Computed values

formula  case  method  remark  ΔG<sub>ads</sub> (harmonic approximation, 200 °C, 10 Pa) [eV]  ΔG<sub>ads</sub> (harmonic approximation, 300 °C, 10 Pa) [eV]  ΔG<sub>ads</sub> (harmonic approximation, 400 °C, 10 Pa) [eV]
Ir(CH<sub>2</sub>CHCH<sub>2</sub>)(CO)<sub>3</sub> adsorbate on Ir(111)  -  rev-vdW-DF2  this method missed its lab check on binding energies; a bond is so stretched that an adsorbate may be little more than its pieces; a ligand is bound by another atom than usual; some starts fell apart, so it may be short-lived  -2.31  -1.98  -1.65
Ni(tmeda)Cl2 adsorbed on Ni/Si-terminated NiSi(111)  tmeda: tetramethylethylenediamine  rev-vdW-DF2  this method missed its lab check on binding energies  -0.90  -0.64  -0.38
AlCp adsorbed on Al-terminated Al3Ta(110)  -  RPBE//rev-vdW-DF2  the same calculation in rev-vdW-DF2 missed its lab check on binding energies  0.63  0.88  1.12
BHCl<sub>2</sub> adsorbate on Rh(211)  -  optB88-vdW//rev-vdW-DF2  the same calculation in rev-vdW-DF2 missed its lab check on binding energies; some starts fell apart, so it may be short-lived  -0.72  -0.46  -0.21
surface-bound SiF<sub>2</sub> on silicon-terminated NiSi<sub>2</sub>(111)  -  optB88-vdW//rev-vdW-DF2  the same calculation in rev-vdW-DF2 missed its lab check on binding energies  -0.16  0.09  0.34
CH<sub>3</sub>NC(CH<sub>3</sub>)NCH<sub>2</sub> adsorbate on Ru(0001)  -  rev-vdW-DF2  this method missed its lab check on binding energies  -1.94  -1.64  -1.35
TiF<sub>3</sub> on the Si-terminated C49-TiSi<sub>2</sub>(021) surface (a < c < b)  -  RPBE//rev-vdW-DF2  the same calculation in rev-vdW-DF2 missed its lab check on binding energies; the surface itself rearranges  0.19  0.47  0.75
SiCl(CH<sub>3</sub>)<sub>3</sub> adsorbate on Mo(110)  -  r2SCAN+rVV10//rev-vdW-DF2  the same calculation in rev-vdW-DF2 missed its lab check on binding energies  0.39  0.62  0.86
surface-bound TaF<sub>4</sub> on silicon-terminated TaSi<sub>2</sub>(10-12)  -  rev-vdW-DF2  this method missed its lab check on binding energies  -0.98  -0.71  -0.44
adsorbed CH<sub>3</sub>C(CH<sub>3</sub>)O on N/Ti-terminated TiN(100)  -  optB88-vdW//rev-vdW-DF2  the same calculation in rev-vdW-DF2 missed its lab check on binding energies  0.25  0.54  0.83
atomic iodine adsorbed on cobalt (0001)  -  r2SCAN+rVV10//rev-vdW-DF2  the same calculation in rev-vdW-DF2 missed its lab check on binding energies  -2.43  -2.23  -2.02
MoOBr adsorbed on Mo/N-terminated β-Mo2N(001)  -  rev-vdW-DF2  this method missed its lab check on binding energies  -4.49  -4.19  -3.89
SiI3N(CH3)2 adsorbed on Si-terminated ZrSi2(021) (axes c < a < b)  -  r2SCAN+rVV10//rev-vdW-DF2  the same calculation in rev-vdW-DF2 missed its lab check on binding energies; some starts fell apart, so it may be short-lived  0.45  0.74  1.03
atomic I adsorbed on Ni-terminated δ-Ni2Si(100) (axes b < a < c)  -  optB88-vdW//rev-vdW-DF2  the same calculation in rev-vdW-DF2 missed its lab check on binding energies  -2.06  -1.85  -1.65
IrF<sub>4</sub>/IrSi(011), Si-terminated, axes b < a < c  -  optB88-vdW//rev-vdW-DF2  the same calculation in rev-vdW-DF2 missed its lab check on binding energies; some starts fell apart, so it may be short-lived  -3.29  -3.02  -2.75
AlHI2 adsorbed on Al-terminated θ-CuAl2(001)  -  RPBE//rev-vdW-DF2  the same calculation in rev-vdW-DF2 missed its lab check on binding energies  0.10  0.37  0.64